DFT-PBEsol gives a neutral vacancy on the Si sublattice in tetragonal CaFeNiSi2 in I-4m2, No. 119 (45 atoms per supercell) a density of states within about 0.4 eV of the Fermi level of 0.635 states/eV per atom, a spin polarisation near the Fermi level of -5.83 %, a net spin moment of the cell of 2.686 μB and a largest spin moment on one atom of 1.618 μB.